- substrate-free Hf0.5Zr0.5O2 film with a thickness of 8 cation layers, cut parallel to the (011) plane of the polar Pca21 crystal, [001] polar axis, layer-by-layer Hf/Zr ordering, peroxide-type O adsorption on both faces (3 added O per face per 37 Å²): r2SCAN on r2SCAN+rVV10 geometries (remark: not checked against measurements; includes the effect of the field from its faces' net charge) slab energy in excess of the bulk crystal and free O2 at 0 K, divided by the total area of both surfaces 2.375 J/m², total energy referenced to the bulk monoclinic (P21/c) crystal and isolated O2 molecules at T = 0 K 749.0 meV per cation
- free-standing (110) slab of tetragonal (P42/nmc) HfO2 with 6 cation layers, indexed with a = 3.6 Å, b = 3.6 Å, c = 5.2 Å, 1 × (O → NH) per 26 Å² on each surface: LDA on r2SCAN+rVV10 geometries (remark: not checked against measurements; the film left that phase as it relaxed, and what it became depends on the search) slab excess energy over the bulk crystal and isolated NH3 and H2O at 0 K, divided by the combined area of both faces 2.140 J/m²
- a free-standing (101) film of 5 cation layers cut from polar orthorhombic (Pca21) ZrO2, polar axis c, bare: r2SCAN on r2SCAN+rVV10 geometries (remark: not checked against measurements; includes the effect of the field from its faces' net charge; it may have no barrier to the lower form; only metastable) slab energy in excess of the bulk crystal divided by the total area of both surfaces 1.786 J/m², E_rel (reference: bulk monoclinic P21/c) 876.7 meV per cation